Simulation summary

formula & symmetry & functional & remark & highest zone-center phonon [cm-1] \\
\hline
WSi₃C₄ & P3m1, trigonal & GFN1-xTB (tight binding) & without LO-TO splitting & 755 \\